Calculated properties

Q: What does HSE give for Cu₆SiO₈ (F4̄3m, no. 216)?
A: The net magnetization is 0.40 μB/atom.

Task: estimate the HSE result for BaZnO₂ (P3₁21, no. 152).
Answer: lattice parameter along the a axis 5.894 Å, c-axis length 6.734 Å, ρ_calc 5.770 g cm⁻³, average nearest-neighbor distance 2.113 Å, shortest Zn nearest-neighbour distance 1.935 Å and longest Zn–X distance (X = first-shell neighbor) 2.031 Å
Measurements on it find a = 5.927 Å (hexagonal, distorted low-quartz type).

Task: estimate the GGA-PBEsol result for Ir₅Au (Cmmm, no. 65) ((100)-plane biaxial strain: -1%).
Answer: density of states within about 0.2 eV of the Fermi energy 1.245 states/eV per atom, total energy per atom referenced to zero strain 5.141 meV atom⁻¹ and avg. in-plane stress (+ = tension) -5.613 GPa

Q: What does r2SCAN+D3(BJ) give for Re₃S₄Se₂ (P3m1, no. 156)?
A: The formation energy is -0.29 eV/atom.

Q: What does HSE give for Sr₃In₃Ge₂TaO₁₄ (P321, no. 150)?
A: The me* is 0.42 m_e.

Task: estimate the GGA-PBEsol result for Mg₂BeS₂Te (Cmc2₁, no. 36).
Answer: calculated bandgap 2.93 eV

Q: What does r²SCAN give for MgZn3W4S16 (C2)?
A: The calculated bandgap is 0.41 eV.

Task: estimate the PBEsol+DMFT result for Zr2PdCu (P4/mmm) (-1% uniaxial strain along [110]).
Answer: largest persistent d-electron local moment in the paramagnet 0.023 μ_B, maximum short-time (τ = 0) d-shell moment 0.816 μ_B and mass enhancement m*/m 1.005

Q: What does HSE give for Co₃Pt₂Fe₃ (R3̄m, no. 166)?
A: The calculated bandgap is 0.00 eV.

Task: estimate the WC result for MgPd₃ (Pmmn, no. 59) (under 3 GPa).
Answer: calculated bandgap 0.00 eV

Q: What does DFT-LDA give for AgGaSe₂O₈ (C2/m, no. 12) (under uniaxial strain of +1.2% in the [001] direction)?
A: The me* is 0.40 m_e.

Task: estimate the r²SCAN result for Sn2Si4C3Ge3 (Pmm2) (-1% biaxial strain in the (010) plane).
Answer: average volume per atom 17.0 Å^3/atom